Simulation summary

* monoclinic Cr2Na3Se6Ti (space group C2/m): DFT-r2SCAN electron effective mass m_e* along the b direction 0.80 m_0, electron m* at 14° relative to the a axis 1.8 m_0, electron effective mass along a direction 14° from the reciprocal axis c* 3.1 m_0
* tetragonal CoSc5Zn4 (space group P4/mmm): DFT-r2SCAN main component V_zz of the EFG tensor at Co 0.28 ×10²¹ V/m², electric field gradient asymmetry η at the cobalt nucleus 0.00, unsigned quadrupole coupling constant (QCC) of Co 2.80 MHz, Co NQR frequency ν_NQR (highest line) 0.599 MHz
* hexagonal As2La2Pt (space group P6_3/mmc): r2SCAN+rVV10 (remark: metallic, and in good metals electrons carry most of the heat) B/G 2.25, longitudinal elastic wave velocity (v_l) 4.28 km s⁻¹, shear wave velocity 2.26 km s⁻¹, Debye velocity 2.53 km s⁻¹, T_Debye 257 K, amorphous limit of the lattice thermal conductivity 0.57 W/m-K
* orthorhombic AuGaInZr (space group Pmmm): DFT-r2SCAN mean Zr Bader volume 15.1 Å^3, mean Au Bader volume 23.6 Å^3, mean In Bader volume 19.2 Å^3, mean Ga Bader volume 18.4 Å^3
* EuPdSb (space group Pnma): DFT-r2SCAN total magnetic moment per atom 0.00 μ_B/atom
* Co2InBr8 (space group C2/m): r2SCAN+U+rVV10 nearest-neighbour bond length d(Co–Br) 2.33 Å, nearest-neighbour bond length d(In–Br) 2.66 Å
* monoclinic Cu3InS4Ti (space group P2_1/m): DFT-HSE06 calculated minimum direct energy gap 2.57 eV, calculated band gap including spin-orbit coupling 2.21 eV
* tetragonal Ba2ScSn4Zn3 (space group P-4m2): DFT-r2SCAN reflectance dip wavelength 460 nm, reflectivity at the bottom of the spectral dip 48 %
* hexagonal BaGaSn (space group P-6m2): DFT-r2SCAN perceptual lightness L* 73, color coordinate a* -1, b* 8, C* 8
* orthorhombic La4P2Sn (space group Cmcm): r2SCAN+rVV10 elastic constant C11 98.0 GPa, elastic constant C12 50.9 GPa, elastic constant C13 37.9 GPa, elastic constant C22 79.7 GPa, elastic constant C23 46.3 GPa, elastic constant C33 88.7 GPa
* monoclinic CuRuZn4 (space group C2/m): DFT-r2SCAN elastic constant C11 200 GPa, elastic constant C12 90.8 GPa, elastic constant C13 123 GPa, elastic constant C22 249 GPa, elastic constant C23 122 GPa, elastic constant C33 196 GPa
* CeP (space group Fm-3m): r2SCAN+rVV10 mean Ce Bader volume 21.0 Å^3, mean P Bader volume 30.3 Å^3